{"compound": "slab of Ge(100)-(2×1) with one OH and one H bonded to every dimer, OH lining one side of the row and H the other", "system": "etch step (*Ge)2(*GeH)Ge(OH) + HCl(g) → (*Ge)2GeCl(OH) + *GeH2 (HCl breaking the Ge-Ge dimer bond), Ge centre, initial d(Ge–O) = 1.80 Å, d(Ge–Ge) = 2.44, 2.45, 2.51 Å, breaking the bond initially 2.51 Å long, 1.28 nm² cell", "method": "r2SCAN+rVV10", "Ge-Cl distance at the transition state (a bond that the reaction forms) [Å]": 3.12, "Ge-H distance at the transition state (a bond that the reaction forms) [Å]": 1.75, "Cl-H distance at the transition state (a bond that the reaction breaks) [Å]": 1.90, "Ge-Ge distance at the transition state (a bond that the reaction breaks) [Å]": 3.04, "lower bound on the transition state's imaginary frequency [cm-1]": 602}